Relaxed structures from a DFT study of interstitial B near the interface of amorphous HfO2 on amorphous InGaZn4O7

They can include metastable forms and reference structures, such as a clean host or a free molecule. Learned potentials proposed many of the starting structures, and made any amorphous part.

A periodic cell (BGa11Hf40In11O157Zn44, charge +3), relaxed in r2SCAN:
264
Lattice="11 0 0 0 11 0 0 0 26.5684" pbc="T T T"
O 7.424 8.801 0.168
O 4.575 8.693 0.275
O 0.081 7.32 0.632
O 3.182 6.953 0.782
Zn 1.708 8.408 0.809
In 1.654 2.553 0.858
Zn 7.428 6.959 1.004
Zn 0.071 10.977 1.029
O 9.713 9.64 1.062
B 4.213 7.785 1.224
O 1.564 4.601 1.322
O 6.394 5.364 1.288
Zn 5.841 1.852 1.367
O 1.808 10.118 1.485
O 5.395 10.954 1.454
In 7.743 10.404 1.596
O 10.934 1.697 2.012
Zn 3.51 10.869 2.022
Zn 10.106 8.058 2.282
Zn 4.828 5.52 2.356
O 4.847 7.557 2.388
O 7.737 1.345 2.525
O 2.756 1.719 2.456
O 5.322 3.358 2.554
Zn 7.108 4.145 2.657
O 8.475 7.142 2.678
O 9.019 4.002 2.767
Ga 9.33 2.223 2.855
Zn 1.527 5.166 3.114
O 7.096 9.772 3.614
Zn 1.061 1.731 3.664
O 3.499 5.414 3.74
O 0.184 6.406 3.726
Zn 5.485 8.695 3.744
In 3.726 3.093 3.801
O 4.199 10.29 3.928
O 10.36 9.093 4.026
In 9.057 5.695 4.106
Zn 5.969 0.329 4.228
O 1.717 3.486 4.333
O 10.065 1.759 4.561
O 7.066 4.861 4.554
O 2.314 8.222 4.586
Ga 0.506 7.848 4.82
Zn 8.368 8.834 4.764
Zn 10.312 10.866 4.818
O 5.092 2.002 5
Ga 3.442 6.754 5.048
O 1.44 0.244 5.067
Ga 2.863 9.943 5.131
O 5.119 7.513 5.395
Zn 6.42 3.343 5.486
O 8.267 7.155 5.681
Zn 1.003 4.608 5.823
O 10.027 4.911 5.871
Zn 9.615 3.001 6.11
Zn 6.557 6.127 6.054
O 8.976 10.285 6.134
O 6.128 10.807 6.248
O 2.404 5.93 6.382
Ga 1.272 1.332 6.619
O 0.135 7.813 6.611
Zn 4.751 1.163 6.746
O 7.815 2.37 6.691
O 5.405 4.582 6.843
Zn 5.404 9.009 6.798
O 3.471 9.586 6.845
Ga 7.761 0.451 6.927
O 0.538 2.979 6.898
In 9.469 6.527 7.346
O 2.922 1.137 7.397
Zn 10.365 9.503 7.474
O 0.098 0.337 7.637
Zn 3.763 5.155 7.666
O 7.716 5.449 8.008
Zn 1.662 7.308 7.955
O 6.328 8.233 8.299
O 5.293 1.987 8.441
In 6.634 3.617 8.413
Ga 2.697 10.4 8.436
O 7.697 0.217 8.728
Zn 0.705 3.886 8.7
O 10.957 5.71 8.685
O 9.417 8.345 8.764
O 1.368 9.111 8.755
O 2.657 4.091 8.943
O 3.411 6.848 8.894
Zn 3.356 2.285 9.185
Ga 0.254 0.94 9.396
Zn 4.634 8.289 9.464
Zn 5.747 0.539 9.648
In 6.794 6.42 9.617
O 4.212 10.196 9.573
O 2.052 0.721 9.786
O 10.721 2.623 9.772
In 7.727 9.316 9.802
O 5.369 4.872 9.975
Zn 8.29 1.335 10.421
O 7.406 3.112 10.396
Ga 10.377 5.944 10.438
In 10.974 9.002 10.412
O 10.094 10.924 10.352
In 3.331 5.464 10.532
O 8.521 6.13 10.838
O 6.099 7.988 10.826
O 4.127 2.051 10.999
O 0.629 7.139 11.029
O 6.93 10.974 11.091
Zn 5.618 3.322 11.363
O 8.98 8.887 11.505
In 3.334 10.964 11.514
Zn 8.48 4.277 11.618
Zn 10.809 2.635 11.745
O 10.481 4.568 11.681
O 1.581 9.784 11.9
O 2.311 4.561 12.114
O 3.751 6.908 12.072
Zn 2.107 7.952 12.194
O 9.107 1.632 12.281
Zn 9.4 10.666 12.259
Zn 2.79 2.631 12.408
Zn 8.344 7.392 12.546
Ga 5.201 7.959 12.575
O 4.729 9.74 12.557
Zn 6.382 10.797 12.947
O 1.036 1.815 12.952
O 5.151 4.015 13.137
Zn 0.55 5.457 13.105
O 3.734 0.947 13.425
O 6.585 7.04 13.396
O 8.194 4.13 13.534
Zn 3.495 5.087 13.644
Zn 1.039 10.874 13.696
O 6.557 1.632 13.767
O 1.391 7.127 13.776
Ga 8.287 2.301 13.855
Zn 6.493 5.101 13.947
O 9.581 6.667 13.873
O 10.206 9.988 13.874
Zn 10.753 8.144 14.346
O 7.161 9.607 14.289
O 2.958 3.188 14.423
O 10.916 4.27 14.635
Zn 4.077 10.265 14.59
Hf 4.821 2.232 14.678
O 4.527 8.216 14.706
O 2.184 9.725 14.857
Hf 1.122 2.688 14.973
O 9.317 1.545 15.18
Hf 9.275 5.28 15.351
O 3.101 5.764 15.417
Hf 2.576 7.725 15.421
Hf 8.742 10.345 15.378
Hf 6.5 7.863 15.534
O 0.989 0.856 15.598
O 7.252 5.913 15.597
O 4.759 0.685 16.006
O 5.097 3.776 16.018
O 8.467 8.364 16.121
O 8.178 3.78 16.212
O 0.644 7.951 16.171
O 7.531 0.475 16.557
O 10.256 10.017 16.626
O 1.789 3.311 16.807
Hf 1.315 10.291 16.873
O 5.359 6.591 17.011
O 5.871 9.11 17.035
Hf 3.355 4.614 17.074
O 9.804 6.051 17.14
Hf 8.713 2.095 17.21
O 2.899 8.799 17.177
Hf 6.564 4.736 17.353
Hf 10.085 8.066 17.472
Hf 5.829 0.075 17.664
O 1.916 0.711 18.113
O 10.217 3.53 18.068
Hf 4.441 7.941 18.193
O 10.117 1.047 18.305
O 7.219 2.881 18.319
O 2.917 6.221 18.256
Hf 0.871 2.32 18.522
O 4.839 4.282 18.475
O 7.641 5.837 18.726
O 0.331 9.417 18.669
O 8.734 8.706 18.937
O 7.446 0.297 19.034
O 4.683 9.905 18.971
O 5.06 1.521 19.22
O 2.269 3.816 19.212
Hf 9.515 5.129 19.163
O 0.256 6.887 19.36
Hf 9.321 10.646 19.579
O 5.583 7.414 19.847
Hf 1.844 5.725 20.004
Hf 4.129 3.251 20.062
Hf 7.156 2.016 20.295
Hf 7.614 7.703 20.271
O 8.599 3.671 20.382
Hf 1.006 8.784 20.398
Hf 4.305 0.004 20.549
O 0.557 2.031 20.542
O 2.739 7.6 20.512
O 2.349 10.307 20.646
O 10.901 4.699 20.761
O 8.931 1.159 20.863
O 8.968 6.442 20.86
O 5.853 3.487 21.062
O 10.812 10.37 21.079
O 3.26 1.704 21.154
O 3.485 5.028 21.206
O 8.29 9.539 21.344
O 6.125 0.536 21.44
Hf 9.937 2.781 21.585
Hf 4.612 7.433 21.664
Hf 1.522 0.757 21.833
O 4.712 9.467 21.854
O 6.673 7.928 22.161
O 10.787 8.031 22.158
Hf 10.186 5.89 22.375
O 1.325 6.055 22.387
O 7.781 2.575 22.653
Hf 6.6 10.03 22.651
Hf 6.479 4.13 22.896
O 5.468 5.949 22.857
Hf 9.87 9.953 22.916
O 10.793 1.185 23.018
O 1.633 3.349 23
Hf 2.893 4.751 23.148
O 1.385 9.813 23.074
O 8.1 5.574 23.213
O 10.157 4.009 23.254
O 3.353 7.521 23.287
O 4.554 3.498 23.583
Hf 1.312 7.794 23.581
O 8.233 10.964 23.567
O 2.446 0.993 23.724
O 8.567 8.442 24.001
Hf 7.041 7.05 24.117
O 5.69 0.607 24.254
Hf 0.383 2.598 24.521
O 5.657 8.792 24.459
Hf 7.748 1.636 24.613
O 10.873 6.774 24.62
Hf 4.018 1.936 24.795
O 7.108 3.682 24.896
O 2.542 5.836 24.95
O 10.707 9.603 24.868
Zn 8.972 4.556 25.02
Hf 1.792 10.571 24.998
O 9.476 2.192 25.184
Hf 4.02 7.429 25.22
O 5.568 6.233 25.436
O 2.178 8.564 25.382
O 2.329 2.992 25.52
O 3.654 0.062 25.815
O 10.849 4.234 25.772
O 8.384 6.47 25.79
Hf 9.481 8.268 25.832
O 0.78 0.999 26.024
Hf 5.637 10.318 25.955
Zn 5.847 4.424 26.214
O 7.264 0.534 26.329
Hf 0.991 5.695 26.264
O 5.016 2.661 26.373

A periodic cell (BGa11Hf40In11O157Zn44, charge +3), relaxed in r2SCAN:
264
Lattice="11 0 0 0 11 0 0 0 26.5684" pbc="T T T"
O 4.439 8.665 0.061
O 2.936 6.546 0.645
O 0.144 7.212 0.589
O 6.634 8.785 0.826
In 1.546 2.404 0.878
Zn 2.061 8.265 0.903
O 9.579 9.45 0.897
Zn 10.971 10.822 1.007
Zn 7.344 6.917 1.11
Zn 6.114 1.734 1.223
B 5.232 8.929 1.277
O 1.39 4.408 1.422
O 6.088 5.431 1.365
O 1.715 9.989 1.448
O 5.123 10.44 1.466
In 7.779 10.29 1.705
O 10.87 1.554 2.04
Zn 4.4 6.207 1.962
Zn 10.134 7.909 2.211
Zn 3.332 10.805 2.185
O 4.808 8.089 2.337
O 7.813 1.237 2.419
O 2.694 1.67 2.486
O 5.531 2.918 2.621
O 8.846 4.001 2.736
Zn 6.879 4.271 2.724
O 8.445 7.135 2.703
Ga 9.29 2.249 2.82
Zn 1.494 5.168 3.141
In 3.787 3.147 3.631
O 3.496 5.531 3.579
Zn 1.029 1.787 3.709
O 0.137 6.456 3.66
O 7.041 9.872 3.757
Zn 5.457 8.745 3.969
O 10.291 9.127 3.961
In 9.007 5.672 4.111
O 4.118 10.379 4.077
O 1.797 3.514 4.335
Zn 5.853 0.395 4.358
O 10.033 1.821 4.547
O 7.022 4.895 4.617
O 2.272 8.246 4.564
Ga 0.45 7.897 4.774
Zn 8.346 8.852 4.795
Zn 10.247 10.905 4.778
Ga 3.417 6.761 4.986
O 1.351 0.236 5.101
O 4.995 2.073 5.079
Ga 2.775 9.947 5.223
Zn 6.361 3.369 5.517
O 5.068 7.511 5.476
O 8.273 7.171 5.697
Zn 1.011 4.596 5.827
O 10.033 4.921 5.843
Zn 9.573 3.021 6.115
Zn 6.548 6.145 6.137
O 8.938 10.335 6.136
O 2.392 5.944 6.315
O 6.023 10.825 6.369
Ga 1.227 1.322 6.649
O 0.154 7.884 6.59
O 7.774 2.387 6.71
Zn 4.703 1.27 6.81
Ga 7.702 0.469 6.946
O 0.519 2.983 6.894
O 5.362 4.58 6.888
Zn 5.286 9.01 6.937
O 3.304 9.431 6.936
In 9.478 6.548 7.347
O 2.88 1.073 7.411
Zn 10.307 9.543 7.463
Zn 3.711 5.189 7.644
O 0.047 0.358 7.678
Zn 1.881 7.593 7.739
O 7.654 5.51 7.99
In 6.596 3.665 8.446
O 6.259 8.264 8.393
O 5.24 2.034 8.521
Ga 2.677 10.443 8.515
O 7.673 0.246 8.749
Zn 0.644 3.878 8.703
O 10.776 5.608 8.709
O 3.423 6.876 8.791
O 9.39 8.373 8.759
O 1.348 9.17 8.822
O 2.599 4.124 8.957
Zn 3.319 2.339 9.243
Ga 0.231 0.945 9.433
In 6.77 6.473 9.634
O 4.196 10.226 9.635
Zn 5.749 0.547 9.657
Zn 4.567 8.281 9.713
O 2.037 0.795 9.829
O 10.662 2.62 9.797
In 7.715 9.352 9.835
O 5.339 4.932 10.029
Zn 8.293 1.374 10.427
O 7.38 3.143 10.417
In 10.915 8.986 10.39
O 10.062 10.931 10.369
In 3.277 5.55 10.487
Ga 10.336 5.937 10.452
O 8.489 6.123 10.865
O 6.248 8.06 10.921
O 0.596 7.135 11.028
O 6.938 0.026 11.113
O 4.081 2.125 11.06
Zn 5.586 3.381 11.376
O 8.998 8.895 11.528
In 3.328 0.025 11.56
Zn 8.475 4.28 11.635
O 3.767 7.333 11.586
O 10.495 4.577 11.709
Zn 10.784 2.643 11.763
O 1.546 9.883 11.934
Zn 2.06 8.038 12.142
O 2.409 4.71 12.192
O 9.1 1.642 12.307
Zn 9.415 10.678 12.269
Zn 2.766 2.708 12.429
Zn 8.304 7.398 12.531
Ga 5.2 8.028 12.601
O 4.754 9.823 12.609
O 1.036 1.875 12.974
Zn 6.422 10.83 12.964
Zn 0.59 5.483 13.086
O 5.155 4.013 13.192
O 6.548 7.017 13.403
O 3.715 0.986 13.47
O 8.213 4.133 13.555
O 1.444 7.159 13.731
Zn 1.044 10.897 13.706
O 6.57 1.64 13.82
Zn 3.513 4.998 13.814
Ga 8.299 2.306 13.887
O 9.572 6.682 13.866
O 10.214 10 13.889
Zn 6.512 5.094 13.958
Zn 10.758 8.144 14.304
O 7.174 9.581 14.277
O 2.946 3.185 14.459
O 10.947 4.305 14.637
O 4.511 8.16 14.626
Zn 4.081 10.283 14.588
Hf 4.823 2.226 14.705
O 2.202 9.747 14.882
Hf 1.103 2.694 14.999
O 9.352 1.557 15.199
Hf 9.29 5.28 15.335
Hf 2.575 7.732 15.4
Hf 8.749 10.326 15.378
O 3.071 5.768 15.508
Hf 6.52 7.844 15.51
O 0.976 0.856 15.61
O 7.27 5.901 15.605
O 4.759 0.678 16.023
O 5.091 3.781 16.059
O 0.636 7.94 16.127
O 8.468 8.346 16.116
O 8.2 3.772 16.226
O 7.532 0.479 16.526
O 10.246 10.002 16.638
O 1.802 3.309 16.828
Hf 1.315 10.279 16.867
O 5.387 6.576 17.005
O 5.85 9.108 16.973
O 9.808 6.023 17.138
Hf 8.735 2.075 17.218
Hf 3.365 4.615 17.167
O 2.898 8.766 17.177
Hf 6.589 4.723 17.354
Hf 10.101 8.033 17.458
Hf 5.847 0.062 17.653
O 1.951 0.684 18.101
O 10.241 3.509 18.083
Hf 4.467 7.926 18.17
O 10.157 1.029 18.299
O 7.243 2.882 18.328
O 2.969 6.229 18.346
Hf 0.906 2.291 18.511
O 4.891 4.276 18.519
O 0.341 9.376 18.647
O 7.676 5.85 18.765
O 8.746 8.662 18.92
O 7.498 0.292 18.99
O 4.742 9.87 18.971
O 5.085 1.491 19.209
O 2.321 3.796 19.216
Hf 9.571 5.103 19.178
O 0.27 6.828 19.33
Hf 9.355 10.605 19.557
O 5.584 7.371 19.824
Hf 4.18 3.219 20.085
Hf 1.844 5.684 20.065
Hf 7.636 7.59 20.204
Hf 7.196 1.991 20.281
O 8.625 3.639 20.402
Hf 1.051 8.77 20.382
O 0.619 1.993 20.524
O 2.39 10.297 20.605
Hf 4.348 10.964 20.554
O 10.938 4.659 20.75
O 2.721 7.563 20.655
O 8.96 1.121 20.851
O 8.988 6.384 20.93
O 5.888 3.409 21.121
O 10.865 10.344 21.056
O 3.325 1.664 21.197
O 3.56 5.001 21.2
O 8.36 9.515 21.305
O 6.17 0.504 21.407
Hf 10 2.733 21.556
Hf 4.672 7.362 21.664
Hf 1.566 0.727 21.836
O 4.745 9.412 21.861
O 6.739 7.898 22.096
O 10.924 7.984 22.095
O 1.376 5.949 22.343
Hf 10.211 5.87 22.441
Hf 6.685 9.96 22.562
O 7.83 2.518 22.722
O 5.677 5.889 22.738
Hf 9.899 9.88 22.863
O 10.803 1.127 22.973
O 1.684 3.239 22.953
Hf 6.501 4.069 22.965
O 1.557 9.736 23.039
Hf 2.902 4.667 23.109
O 10.256 3.923 23.212
O 8.239 5.474 23.42
O 3.533 7.339 23.384
Hf 1.498 7.72 23.478
O 4.579 3.506 23.638
O 8.246 10.846 23.61
O 2.337 1.004 23.788
O 8.823 8.26 23.826
Hf 7.114 7.063 24.089
O 5.662 0.705 24.232
O 6.065 8.924 24.403
Hf 0.449 2.494 24.497
O 10.974 6.717 24.535
Hf 7.733 1.535 24.588
Hf 3.971 1.951 24.835
O 10.752 9.67 24.798
Zn 9.049 4.182 24.905
O 2.484 5.659 24.874
O 7.102 3.579 24.989
Hf 1.78 10.476 24.999
O 9.482 2.101 25.145
O 5.613 6.159 25.332
O 2.151 8.452 25.332
Hf 3.915 7.132 25.428
O 2.297 2.965 25.581
O 10.864 4.146 25.738
Hf 9.829 8.075 25.661
O 3.619 0.064 25.765
Hf 5.529 10.312 25.786
O 8.218 6.908 25.923
O 0.751 0.907 26.048
Zn 5.835 4.372 26.285
O 7.112 0.479 26.428
O 4.976 2.599 26.431
Hf 1.08 5.557 26.357

A periodic cell (BGa11Hf40In11O157Zn44, charge +3), relaxed in r2SCAN:
264
Lattice="11 0 0 0 11 0 0 0 26.5684" pbc="T T T"
O 4.616 8.6 0.007
B 5.817 7.928 0.084
O 3.108 6.457 0.427
O 0.103 7.122 0.598
O 6.918 8.407 0.679
In 1.512 2.412 0.895
O 9.587 9.408 0.93
Zn 7.774 6.502 1.09
Zn 0.069 10.699 1.061
Zn 2.827 8.261 1.292
O 1.898 9.917 1.267
O 1.426 4.425 1.418
O 6.213 5.358 1.397
O 5.358 10.798 1.41
Zn 5.891 1.653 1.485
In 7.692 10.253 1.6
Zn 4.392 5.894 1.898
Zn 3.463 10.875 2.05
O 10.868 1.459 2.05
Zn 10.242 7.875 2.245
O 7.752 1.178 2.476
O 2.693 1.666 2.465
O 5.422 3.089 2.602
O 8.896 3.926 2.731
O 8.573 7.006 2.71
Ga 9.272 2.151 2.837
Zn 6.939 4.182 2.828
O 4.079 7.644 2.752
Zn 1.476 5.054 3.193
Zn 5.401 8.69 3.542
O 3.488 5.26 3.564
O 7.023 9.688 3.616
Zn 1.015 1.711 3.707
In 3.741 3.088 3.74
O 0.189 6.402 3.693
O 10.304 9.074 3.952
O 4.141 10.37 3.96
In 9.098 5.589 4.154
Zn 5.913 0.281 4.31
O 1.723 3.412 4.395
O 10.013 1.754 4.563
Ga 3.51 6.841 4.638
O 2.221 8.291 4.579
O 7.127 4.812 4.667
Ga 0.454 7.853 4.804
Zn 8.338 8.78 4.752
Zn 10.266 10.843 4.787
O 5.059 1.995 5.043
O 1.374 0.216 5.092
Ga 2.824 9.95 5.16
O 5.152 7.494 5.351
Zn 6.391 3.304 5.546
O 8.314 7.117 5.682
Zn 1.092 4.614 5.881
O 10.097 4.885 5.885
Zn 9.625 2.986 6.138
Zn 6.546 6.133 6.068
O 8.944 10.259 6.113
O 2.49 6.02 6.174
O 6.095 10.784 6.295
Ga 1.246 1.312 6.633
O 0.154 7.835 6.607
O 7.821 2.346 6.719
Zn 5.388 8.938 6.735
Zn 4.749 1.192 6.779
Ga 7.753 0.433 6.934
O 0.552 2.967 6.92
O 5.394 4.548 6.86
O 3.38 9.432 6.878
O 2.911 1.063 7.376
In 9.494 6.513 7.36
Zn 3.722 5.214 7.523
Zn 10.346 9.505 7.456
Zn 1.994 7.622 7.592
O 0.051 0.343 7.655
O 7.679 5.468 7.99
O 6.35 8.258 8.286
In 6.613 3.634 8.431
O 5.269 1.994 8.479
Ga 2.707 10.434 8.463
O 7.707 0.217 8.739
Zn 0.673 3.855 8.724
O 10.759 5.554 8.736
O 3.469 6.888 8.806
O 9.426 8.346 8.763
O 1.392 9.144 8.755
O 2.643 4.122 8.869
Zn 3.349 2.329 9.199
Ga 0.248 0.918 9.417
Zn 4.664 8.327 9.425
In 6.781 6.429 9.605
O 4.221 10.222 9.584
Zn 5.77 0.54 9.653
O 2.057 0.768 9.796
O 10.694 2.589 9.811
In 7.741 9.318 9.799
O 5.358 4.884 9.998
Zn 8.309 1.336 10.428
O 7.393 3.101 10.405
In 3.301 5.505 10.442
In 10.974 8.951 10.365
O 10.107 10.884 10.371
Ga 10.33 5.909 10.468
O 6.097 8.002 10.815
O 8.473 6.114 10.874
O 4.106 2.073 11.021
O 0.609 7.101 11.038
O 6.944 10.973 11.1
Zn 5.601 3.342 11.355
O 8.978 8.865 11.508
In 3.337 10.983 11.521
Zn 8.453 4.256 11.63
O 10.452 4.548 11.728
Zn 10.8 2.622 11.773
O 1.59 9.789 11.894
O 2.313 4.581 12.06
O 3.747 6.902 12.056
Zn 2.098 7.956 12.172
O 9.111 1.606 12.303
Zn 9.411 10.633 12.261
Zn 2.779 2.663 12.404
Zn 8.323 7.381 12.54
Ga 5.199 7.967 12.537
O 4.731 9.748 12.559
Zn 6.397 10.788 12.949
O 1.048 1.821 12.98
O 5.158 4.012 13.141
Zn 0.576 5.458 13.082
O 3.736 0.953 13.449
O 6.56 7.056 13.403
O 8.187 4.114 13.554
Zn 3.515 5.139 13.56
Zn 1.039 10.88 13.691
O 6.56 1.621 13.78
O 1.398 7.134 13.766
Ga 8.289 2.28 13.868
Zn 6.485 5.109 13.949
O 9.571 6.671 13.864
O 10.213 9.99 13.899
Zn 10.751 8.135 14.333
O 7.172 9.623 14.313
O 2.973 3.224 14.423
O 10.944 4.275 14.638
Zn 4.08 10.277 14.594
Hf 4.829 2.243 14.664
O 4.527 8.257 14.734
O 2.175 9.744 14.862
Hf 1.147 2.7 14.985
O 9.315 1.546 15.21
Hf 9.27 5.259 15.303
O 3.153 5.79 15.359
Hf 2.583 7.74 15.405
Hf 8.762 10.337 15.409
Hf 6.511 7.88 15.529
O 0.983 0.879 15.633
O 7.249 5.921 15.587
O 4.768 0.719 16.029
O 5.139 3.797 16.013
O 8.473 8.363 16.133
O 8.173 3.779 16.225
O 0.647 7.941 16.158
O 7.551 0.47 16.599
O 10.266 10.006 16.679
O 1.841 3.327 16.829
Hf 1.319 10.286 16.871
Hf 3.4 4.64 17.001
O 5.377 6.615 17.015
O 9.758 6.022 17.089
O 5.883 9.131 17.054
Hf 8.723 2.105 17.233
O 2.91 8.819 17.161
Hf 6.586 4.763 17.339
Hf 10.114 8.018 17.48
Hf 5.833 0.094 17.666
O 1.927 0.695 18.131
O 10.245 3.516 18.068
O 2.915 6.234 18.195
Hf 4.446 7.981 18.182
O 10.121 1.043 18.345
O 7.251 2.936 18.358
Hf 0.906 2.316 18.525
O 4.854 4.325 18.455
O 7.665 5.901 18.749
O 0.427 9.317 18.67
O 8.755 8.716 18.935
O 4.682 9.953 18.986
O 7.433 0.351 19.077
Hf 9.564 5.127 19.14
O 0.166 6.708 19.188
O 5.08 1.582 19.251
O 2.278 3.828 19.279
Hf 9.281 10.668 19.602
O 5.553 7.387 19.831
Hf 1.838 5.78 19.913
Hf 4.169 3.311 20.049
Hf 7.615 7.607 20.17
Hf 7.164 2.084 20.341
O 8.62 3.675 20.434
O 2.732 7.645 20.445
Hf 1.093 8.931 20.441
O 0.583 2.028 20.535
Hf 4.35 0.07 20.575
O 2.391 10.423 20.7
O 10.906 4.672 20.766
O 8.911 1.188 20.925
O 8.992 6.429 20.865
O 5.866 3.613 21.11
O 10.808 10.436 21.062
O 3.319 1.787 21.217
O 3.563 5.134 21.199
O 8.312 9.506 21.341
O 6.136 0.581 21.486
Hf 10.006 2.792 21.577
Hf 4.629 7.407 21.675
O 4.787 9.434 21.782
Hf 1.56 0.861 21.921
O 6.693 7.777 22.106
O 10.824 8.06 22.083
O 1.314 6.045 22.281
Hf 10.196 5.882 22.356
Hf 6.687 9.966 22.551
O 7.639 2.592 22.762
O 1.505 3.167 22.908
Hf 9.924 9.969 22.903
O 10.749 1.161 23.048
Hf 6.426 4.153 23.012
Hf 2.744 4.626 22.997
O 1.375 9.856 23.037
O 7.982 5.552 23.203
O 3.305 7.645 23.167
O 10.102 4.024 23.257
O 5.279 6.135 23.433
Hf 1.329 7.822 23.505
O 4.454 3.556 23.609
O 8.24 10.943 23.561
O 2.44 0.96 23.812
O 8.73 8.359 23.973
Hf 7.135 7.132 24.131
O 5.615 0.83 24.298
O 6.017 9.039 24.38
O 10.945 6.715 24.542
Hf 7.689 1.573 24.607
Hf 0.317 2.557 24.589
O 2.481 5.703 24.696
O 10.821 9.524 24.838
Hf 3.928 2.02 24.85
O 7.039 3.716 25.024
Zn 9.002 4.439 25.054
Hf 3.898 7.143 25.073
Hf 1.802 10.48 25.068
O 9.39 2.247 25.221
O 2.298 8.473 25.277
O 2.235 3.008 25.579
O 10.888 4.223 25.762
O 8.452 6.437 25.809
O 5.829 6.791 25.844
Hf 9.834 8.016 25.752
Hf 5.492 10.465 25.844
O 3.584 0.138 25.879
O 0.701 0.907 26.046
O 7.29 0.319 26.279
Hf 1.174 5.614 26.371
O 4.973 2.508 26.488
Zn 5.962 4.124 26.554
